{"formula": "amorphous InGaZnO4 with a low mass density of 4.75 g cm⁻³", "case": "Ga atom (bonded to 4 O; 2.67 Å from the defect) at an O vacancy holding one H (charge +1; as H on metal; the missing O was bonded to 1 In and 2 Ga; nearest metals In at 2.0 Å, Ga at 2.7 Å, Ga at 2.9 Å, Zn at 3.2 Å and Zn at 3.3 Å)", "xc": "HSE06 on r2SCAN geometries", "remark": "such values missed their lab check; a learned potential made the glass; includes a lasting rearrangement of the glass", "⁷¹Ga NMR quadrupolar coupling parameter C_Q [MHz]": 28.2}
{"formula": "slab model of the tetragonal Hf0.5Zr0.5O2 (110) surface (P42/nmc, free-standing, 6 cation layers)", "case": "indexed on a 3.6 × 3.6 × 5.2 Å cell, Hf and Zr in alternate planes, at +1.5% biaxial strain, bare, held to its symmetry", "xc": "r2SCAN on r2SCAN+rVV10 geometries", "remark": "not checked against measurements; keeps its phase only while its symmetry is held", "E_surf (mean of both faces, relative to the equally strained crystal) [J/m²]": 2.02, "energy difference ΔE relative to the undeformed monoclinic (P21/c) bulk crystal [meV per cation]": 692.7, "absolute difference in E_vac between the top and bottom surfaces [eV]": 0.00}
{"formula": "oxidation of GeF3–SnH3 (GeSn model cluster) at the Ge–Sn bond by CH3COOOH(aq)", "case": "reactants plus 3 explicit H2O, etchant conc. 1 M, multistep oxidative route", "xc": "r2SCAN-D4/SMD//B3LYP-D4", "remark": "this method missed its lab check", "Gibbs free energy barrier at 25 °C (largest rise from the reactants or any preceding minimum, including off-path minima) [kJ/mol]": 68.1, "log₁₀(k_TST/s⁻¹) per bond (25 °C, [etchant] = 1 M)": 0.9}
{"formula": "non-crystalline Ta2O5 with 4.7 surface OH groups per square nanometer", "case": "reaction [C2H5O]* + MoO2Cl2 → Cl* + [C2H5O]MoO2Cl at a full inhibitor layer of ethanol (bound by EtOH + OH* → C2H5O* + H2O; 4.7 per nm²), less one molecule per cell,, simulation cell cross-section 1.27 nm²", "xc": "rev-vdW-DF2//r2SCAN+rVV10", "remark": "not checked against measurements; one patch of a glass that a learned potential made; the slab has a lower form", "reaction energy to the fully separated products, referenced to the separated reactants [eV]": 0.11}
{"formula": "clean (110) surface of molybdenum", "case": "band of the twist of NH2 bonded to two Mo (one mode per cell) at the reacting site after the step NH3 → NH2* + H* (NH3 dissociates at a bond to H), supercell cross-section 1.1 nm²", "xc": "rev-vdW-DF2", "remark": "such values missed their lab check in r2SCAN+rVV10; the product may have lower forms", "wave number (harmonic) [cm-1]": 633}
{"formula": "OH-terminated α-quartz SiO2(0001) with 9.7 OH nm⁻² as geminal silanols", "case": "Al atom (bonded to 3 C, and to O of the surface) of intact adsorbed AlEt3, adsorption density 0.70 nm⁻²", "xc": "r2SCAN ΔSCF on r2SCAN+rVV10 geometries", "remark": "not checked against measurements", "Al 2p3/2 binding energy shift with respect to Al bound to 3 C in gas-phase triethylaluminum [eV]": -1.23, "initial-state part of the Al 2p3/2 shift (relative to Al bonded to 3 C in gaseous AlEt3) [eV]": -0.42, "final-state (screening) part of the Al 2p3/2 shift (relative to Al bonded to 3 C in gaseous AlEt3) [eV]": -0.81}
{"formula": "splitting of a free Zr(O)H2 molecule into neutral ZrH2 and O fragments", "xc": "r2SCAN-D4//ωB97X-D3(BJ)", "remark": "not checked against measurements", "D_0 [eV]": 7.85}
{"formula": "amorphous Si3N4 with 4.3 NH2 and 4.3 NH per nm², carrying the product of N-H* + MoO2Br2 → N-MoO2Br* + HBr", "case": "reaction MoO2Br* + H2 → MoHOBr(OH)*, 1.16 nm² cell", "xc": "HSE06-D3(BJ)//r2SCAN+rVV10", "remark": "not checked against measurements; its edge-sharing tetrahedra may be unusually reactive; one patch of a glass that a learned potential made; the precursor's own reaction is doubtful; the slab has a lower form", "reaction energy before product desorption, relative to the separated reactants [eV]": 0.55}
{"formula": "2×1-reconstructed Si(001) with all other surface sites terminated by Cl", "case": "reaction BCl3(g) → BCl2* + Cl* (dissociative adsorption) at the two atoms of one dimer (bare Si and bare Si), slab area 2.36 nm² per cell", "xc": "r2SCAN+rVV10", "remark": "its k-points omit Γ, so the gap may be too wide", "highest occupied level of the slab relative to the vacuum level before the reaction [eV]": -6.06, "position of the initial slab's lowest empty electronic state relative to E_vac [eV]": -4.90}
{"formula": "cubic Au", "sg": "No. 225", "case": "substitutional Sb solute on the Au site at a coherent (111) twin boundary", "xc": "r2SCAN (VASP)", "relaxation volume far from the fault [Å^3]": 7.2}
{"formula": "bare rutile SnO2(110)", "case": "Cl atom (in Cl3Hf; bonded to Hf, and to Sn of the surface; one of 2 alike) of the adsorbed product of the step HfCl4 → HfCl3* + Cl*, coverage 0.78 per nm²", "xc": "PBEsol ΔSCF on r2SCAN+rVV10 geometries", "remark": "its lab check passed, but had no case like this; the product may have lower forms", "E_B(Cl 2p3/2) (adsorbate-free surface E_vac = 0, calibrated to one experimental line) [eV]": 205.30}
{"formula": "hexagonal GaN", "case": "Ga antisite on the N site (Ga_N), charge +2, spin 1, about C3v symmetry, nucleus: Ga with 4 Ga at 2.37 to 2.59 Å, part of the defect and with the most spin", "xc": "hybrid DFT (HSE06)", "remark": "the isotropic part lacks core polarization", "⁶⁹Ga isotropic hyperfine coupling [MHz]": -205, "⁶⁹Ga anisotropic hyperfine parameter b (A∥ = a + 2b) [MHz]": -77.2}
{"formula": "isolated neutral C–Fe atom pair", "case": "lowest state found, impact parameter b = 0, vs. E_cm", "xc": "scalar-relativistic LDA", "remark": "not checked against measurements", "r_min(E = 1 eV) [angstrom]": 1.121, "r_min(E = 3 eV) [angstrom]": 1.085, "r_min(E = 10 eV) [angstrom]": 0.997, "r_min(E = 30 eV) [angstrom]": 0.860, "r_min(E = 100 eV) [angstrom]": 0.684, "r_min(E = 300 eV) [angstrom]": 0.517}
{"formula": "gaseous Ir(SiH3)(CO)3", "case": "name: tricarbonyl(silyl)iridium", "xc": "ωB97M-V//ωB97X-D3(BJ)", "remark": "not checked against measurements", "vertical ionization potential [eV]": 8.60, "adiabatic ionization energy [eV]": 8.23, "electron affinity (vertical) [eV]": 1.46, "adiabatic EA [eV]": 1.87, "vertical photodetachment energy of the anion [eV]": 2.65}
{"formula": "H transfer from adsorbed CH3CH2CH3 to the Si/Ti-terminated C54-TiSi2(131) surface (unit cell with a < b < c) to give CH3CH2CH2* and H*", "xc": "r2SCAN+rVV10//rev-vdW-DF2", "remark": "not checked against measurements", "reaction energy at infinite separation of the adsorbed species [eV]": 0.21}
{"formula": "gaseous TaBr2⁻", "case": "triplet, anion of: tantalum dibromide", "xc": "ωB97M-V//ωB97X-D3(BJ)", "remark": "the singlet is spin-contaminated, so the true gap is probably about twice this; a ground state's spin is unsure", "singlet–triplet electronic energy gap (E_S − E_T) [eV]": 0.32}
{"formula": "bare Cu(111)", "case": "reaction SiH2(NEt2)2 → C8H21N2Si* + H* (by C-H scission; SiH2(NEt2)2 = bis(diethylamino)silane), 1.48 nm² cell", "xc": "RPBE//r2SCAN+rVV10", "remark": "not checked against measurements", "reaction energy before product desorption, relative to the separated reactants [eV]": 1.49}
{"formula": "Co/Si-terminated CoSi2(110) with adsorbed Co(CH2CHCH2)(CO)3", "xc": "rev-vdW-DF2", "ΔZPVE on adsorption [eV]": 0.01, "Bader net charge Q_ads [e]": -0.04, "work function change upon adsorption at one adsorbate per 1.62 nm² [eV]": -0.15, "upper end of the adsorbate's harmonic vibrational spectrum [cm-1]": 3122}
{"formula": "amorphous indium gallium zinc oxide with an atomic ratio of In:Ga:Zn = 2:1:2", "case": "O atom (bonded to 3 In and 1 Ga; 3.45 Å from the defect) at interstitial H (charge -1; as a hydroxyl; nearest metals In at 2.6 Å, In at 2.6 Å, Zn at 2.7 Å, Zn at 2.8 Å and Zn at 3.0 Å)", "xc": "LAK on r2SCAN geometries", "remark": "such values missed their lab check; a learned potential made the glass; it may ionize in a larger cell; metals trap two of the electrons, and in HSE06 such forms are almost never as stable as charge +1; includes a lasting rearrangement of the glass", "C_Q(¹⁷O) [MHz]": 2.13}
{"formula": "reaction Ta(N(CH3)2)5(g) + 3 Al(CH3)3(g) + 2 H2(g) → Al3Ta(s) + 5 CH3NCH2(g) + 9 CH4(g)", "xc": "rev-vdW-DF2", "remark": "this method missed its lab check, putting depositions too far uphill", "ΔE_elec of reaction [eV]": -0.27, "Gibbs free energy change at 200 °C for gaseous reactants and products each at 1 bar [eV]": -5.09, "Gibbs free energy change at 300 °C for gaseous reactants and products each at 1 bar [eV]": -6.07, "Gibbs free energy change at 400 °C for gaseous reactants and products each at 1 bar [eV]": -7.02}
{"formula": "AlN(0001) with 75% of the surface Al atoms bearing NH2 and 25% bearing NH3", "case": "Mo(CO)6 adsorbed, simulation cell cross-section 1.00 nm²", "xc": "optB88-vdW//r2SCAN+rVV10", "remark": "not checked against measurements; the polar slab has an unscreened field", "molecular adsorption energy, E(surface + molecule) − E(surface) − E(molecule) [eV]": -0.53}
{"formula": "gaseous Sc(SiH3)3", "case": "name: tris(silyl)scandium", "xc": "ωB97X-D3(BJ)", "zero-point vibrational energy [eV]": 1.913}
{"formula": "the gas-phase ion-pair formation e⁻ + POBr3 → PBr3⁺ + O⁻ + e⁻", "xc": "ωB97M-V//ωB97X-D3(BJ)", "remark": "not checked against measurements", "thermodynamic threshold energy at 0 K [eV]": 12.93}
{"formula": "atomic I adlayer on Al-terminated Ni2Al3(10-11)", "case": "cell cross-section 1.21 nm^2", "xc": "r2SCAN+rVV10//rev-vdW-DF2", "remark": "not checked against measurements", "mean formation energy per adsorbate at 0.8 per nm², against I2(g) [eV]": -2.40, "mean formation energy per adsorbate at 1.7 per nm², against I2(g) [eV]": -2.42, "mean formation energy per adsorbate at 2.5 per nm², against I2(g) [eV]": -2.33, "mean formation energy per adsorbate at 3.3 per nm², against I2(g) [eV]": -2.29, "mean formation energy per adsorbate at 4.1 per nm², against I2(g) [eV]": -2.22, "mean formation energy per adsorbate at 5.0 per nm², against I2(g) [eV]": -2.12}